r2SCAN run on GaCr₃Se₆ (P3m1) finished: Ga–Se nearest-neighbor distance = 2.39 angstrom, Cr–Se nearest-neighbor distance = 2.45 angstrom
r2SCAN run on FeRh5Pt2 (I4/mmm) finished: V/N = 14.0 Å³/atom